DFT results

- HfO₄Si [I4₁/amd], As_O: HSE minimum As–Si interatomic distance in charge state 0 2.10 Å, displacement of As from the lattice site in charge state 0 0.29 Å, minimum As–Si interatomic distance in charge state -1 2.06 Å, displacement of As from the lattice site in charge state -1 0.67 Å
- β-N₄Si₃ [P6₃/m], As_N, on the 6h site with 3 Si neighbours at a mean 1.74 Å: HSE (remark: this charge state isn't settled) minimum As–Si interatomic distance in charge state +2 2.30 Å, displacement of As from the lattice site in charge state +2 1.24 Å, minimum As–Si interatomic distance in charge state 0 2.16 Å, displacement of As from the lattice site in charge state 0 0.93 Å, minimum As–Si interatomic distance in charge state -2 2.21 Å, displacement of As from the lattice site in charge state -2 0.95 Å